Computed values

Sr2Au3Ge in No. 166 / HISS / calculated band-gap energy 0.00 eV
Ti2CuAl5 in No. 65 / mBEEF / calculated band-gap energy 0.00 eV
NbW4MoC6 in No. 187 / HSE06 / calculated band-gap energy 0.00 eV
ThOsH6 in R-3m, +1% biaxial strain in the (10-10) plane / HSE06 / calculated band-gap energy 3.17 eV